- Ru3Nb2Ge2 (space group R3m): r2SCAN meta-GGA mean Bader atomic volume of niobium 13.5 Å³, mean Bader atomic volume of ruthenium 17.3 Å³, mean Bader atomic volume of germanium 16.0 Å³